According to HSE, BaO3 in Aea2 (external pressure of 2.5 GPa) has a calculated smallest direct gap of 4.556 eV.
According to MS2, Cd2Hg2SeTe3 in Pmm2 (remark: doubtful: the gap is so narrow that the bands may be crossed or inverted) has a calculated smallest direct gap of 0.036 eV.